Within r²SCAN+rVV10, the band of the O-H stretch of OH bonded to Si (2 modes per cell) at the reacting site before the step O-H* + Si(nPr)(OMe)3 → O-Si(OMe)3* + C3H8 on a-SiO₂ surface at a coverage of 4.1 OH/nm² (1.5 nm² supercell) (remark: such values missed their lab check in r2SCAN+rVV10; one small patch, and a learned potential made the glass) is found to have a lowest harmonic normal-mode frequency within the band of 3831 cm⁻¹, a highest harmonic frequency in the band of 3861 cm⁻¹, a harmonic infrared absorption frequency for surface-normal polarisation of 3859 cm⁻¹ and a harmonic frequency ω as probed by a surface-parallel IR field of 3835 cm⁻¹.